DFT results

AgBi2S3Cl (P21/m) was studied in r2SCAN+rVV10, where its modulus of rigidity equals 21 GPa and its elastic modulus equals 55 GPa.
Ti2PSe2 (R-3m, no. 166) was studied in r2SCAN+rVV10, where its exfoliation energy equals 24.5 meV/Å².
Cl on S's site in Zn3TeS2 (Cc) was studied in r2SCAN, against HSE06's band edges, where its donor transition level below the conduction band minimum equals 0.33 eV, its acceptor charge transition level referenced to the VBM equals 2.25 eV and its energy separation between the deepest defect level and the nearest band edge equals 0.33 eV.
Within r2SCAN, Er2CuAl (P4/mmm, no. 123) is found to have an atomic volume of 21 A^3/atom.
Within r2SCAN, ScPt2In2 (Pmmn, no. 59) is found to have a modulus of rigidity of 37 GPa and an elastic modulus of 101 GPa.
Within r2SCAN, Pd6B (C2/c, no. 15) is found to have a modulus of rigidity of 43 GPa and an elastic modulus of 119 GPa.
Within r2SCAN+rVV10, La2InSi2 (P4/mbm, no. 127) is found to have a density of 5.92 g/cm3, a decomposition energy ΔEd (compound minus competing phases) of 15 meV/atom, a cohesive energy of 4.91 eV atom⁻¹ and a N(EF) of 0.44 per eV per atom.
Within r2SCAN+rVV10, Ba2YGaTe5 (Cmc21) is found to have a density of 5.58 g/cm3, a decomposition energy ΔEd (compound minus competing phases) of 0 meV/atom and a cohesive energy of 4.26 eV atom⁻¹.